Q: What does r²SCAN on r²SCAN+rVV10 geometries give for an In atom (in Cl3In; bonded to 3 Cl, and to Ge of the surface) of reacted InCl3 (inserted into a surface Ge-Si bond) on H/Si0.5Ge0.5(100)-(2×1) with two H per dimer, one on each atom (coverage = 0.82/nm2) (remark: one random arrangement of the alloy; other products may be lower)?
A: The Q_Bader of In (ground state) is 1.21 e, the final-state partial charge on In from Bader analysis, including the charge of the core hole is 1.44 e and the extra electrons in the adsorbate's Bader volumes with the core hole relative to the ground state (overestimate of charge transfer) is 0.49.

Task: estimate the r2SCAN result for In migration by the interstitial mechanism in TiAlN2 (I41/amd) (an ordered alloy).
Answer: QTAIM (Bader) net atomic charge of In at the saddle point 0.77 e, μ(In) at the transition state 0 μB, relaxation volume ΔV_rel at the transition state 33.5 Å3, closest In-N contact in the saddle-point configuration 1.98 Å, closest In-Al contact in the saddle-point configuration 2.35 Å and closest In-Ti contact in the saddle-point configuration 2.42 Å

Task: estimate the r2SCAN result for an added In atom in Ti3SiC2 (P63/mmc) (having taken the site of one Si, which it pushed off).
Answer: In Bader charge -0.61 e, atomic magnetic moment of indium 0 μB, relaxation volume 17.5 Å3, closest In-Ti contact 2.77 Å, closest In-Si contact 3.00 Å and closest In-C contact 3.59 Å